Within r²SCAN on HSE06 geometries, the N_O defect in ZnO (charge +2, spin 1/2, about Cs symmetry, nucleus: Zn with 3 O at 1.95 to 1.96 Å and 1 N at 2.13 Å, 2.13 Å from the atom with the most spin, mean of 2 alike) (remark: this charge is never the stable one) is found to have a CQ(⁶⁷Zn) of 21.2 MHz and a Voronoi spin population of the atom of 0.040 electrons.
The Zn_Ga–Zn_Ga center in ZnGaInO4 in P2/m, #10 (Ga and Zn ordered in rows, charge +1, spin 3/2, about Cs symmetry, nucleus: Zn with 5 O at 1.96 to 2.07 Å, part of the defect, 2.0 Å from the atom with the most spin) was studied in r²SCAN on HSE06 geometries, where its CQ(⁶⁷Zn) equals -7.18 MHz and its Voronoi spin population of the atom equals 0.042 electrons.